Computed values

AlN, Ge incorporated on the Al sublattice complexed with the N vacancy, ground-state structure at each charge state q / DFT-HSE06 (remark: not checked against measurements) / hydrostatic strain-induced shift in formation energy for charge state q = 0 at ΔV/V = -1.5%: 26 meV / hydrostatic strain-induced shift in formation energy for charge state q = 0 at ΔV/V = +1.5%: -37 meV / strain-induced shift in formation energy under -2% in-plane biaxial strain on (001), charge state q = 0: -431 meV / strain-induced shift in formation energy under +2% in-plane biaxial strain on (001), charge state q = 0: 301 meV / change in defect formation energy at -1% strain under uniaxial stress along [100] for charge state 0, most favorable orientation: -70 meV / change in defect formation energy at +1% strain under uniaxial stress along [100] for charge state 0, most favorable orientation: 61 meV
3C-SiC, B incorporated on the Si sublattice complexed with B incorporated on the Si sublattice, ground-state structure at each charge state q / DFT-HSE06 (remark: the pair may not be bound; not checked against measurements) / shift of the defect formation energy on -1.5% hydrostatic volume change, q = -2, Fermi level pinned at the valence band maximum: -267 meV / shift of the defect formation energy on +1.5% hydrostatic volume change, q = -2, Fermi level pinned at the valence band maximum: 256 meV / formation energy relative to the unstrained crystal at -2% biaxial strain in the (001) plane, most stable orientation, defect charge -2, Fermi energy at the valence band edge: -656 meV / formation energy relative to the unstrained crystal at +2% biaxial strain in the (001) plane, most stable orientation, defect charge -2, Fermi energy at the valence band edge: 138 meV / change in defect formation energy at -1% strain under uniaxial stress along [110] for charge state -2, most favorable orientation, Fermi level at the VBM: -265 meV / change in defect formation energy at +1% strain under uniaxial stress along [110] for charge state -2, most favorable orientation, Fermi level at the VBM: 35 meV
beta-Si3N4 (P63/m), Pd on Si's site, in its lowest form at each charge / DFT-HSE06 (remark: the spin is unsure; the supercell may bias an open shell's anisotropy; not checked against measurements) / hydrostatic strain-induced shift in formation energy for charge state q = 0 at ΔV/V = -1.5%: 180 meV / hydrostatic strain-induced shift in formation energy for charge state q = 0 at ΔV/V = +1.5%: -188 meV / strain-induced shift in formation energy under -2% in-plane biaxial strain on (001), charge state q = 0: 218 meV / strain-induced shift in formation energy under +2% in-plane biaxial strain on (001), charge state q = 0: -383 meV / change in defect formation energy at -1% strain under uniaxial stress along [100] for charge state 0, most favorable orientation: -17 meV / change in defect formation energy at +1% strain under uniaxial stress along [100] for charge state 0, most favorable orientation: -138 meV
Si, Se substitutional, ground-state structure at each charge state q / DFT-HSE06 / hydrostatic strain-induced shift in formation energy for charge state q = 0 at ΔV/V = -1.5%: 35 meV / hydrostatic strain-induced shift in formation energy for charge state q = 0 at ΔV/V = +1.5%: -38 meV / strain-induced shift in formation energy under -2% in-plane biaxial strain on (001), charge state q = 0: 4 meV / strain-induced shift in formation energy under +2% in-plane biaxial strain on (001), charge state q = 0: -120 meV / ΔE^f (q = 0, σ ∥ [110], ε = -1%): 3 meV / ΔE^f (q = 0, σ ∥ [110], ε = +1%): -29 meV